{"compound": "SiCl4 adsorbed on hydroxylated tetragonal SrTiO3(001), SrO-terminated, with 3.3 OH bridging two Sr and 3.3 lattice OH per nm²", "system": "coverage 0.83 per nm², intact", "method": "r2SCAN+rVV10", "remark": "the real surface's reconstruction is left out; the surface is metastable, as it has a lower form; at best metastable, as a reacted form is lower in r2SCAN+rVV10; a bond of the surface opens", "Q_Bader(adsorbate), net [e]": -0.05, "adsorption-induced vacuum level shift [eV]": 2.06}